non-crystalline InGaZnO$_{4}$, Zn atom (bonded to 5 O at 1.90 to 2.43 Å), defect-free, quenched sample 3 / HSE06 on r2SCAN geometries (remark: such values missed their lab check; a learned potential made the glass; the sign means little, as η is near 1) / ⁶⁷Zn NMR quadrupolar coupling parameter C_Q: 40.7 MHz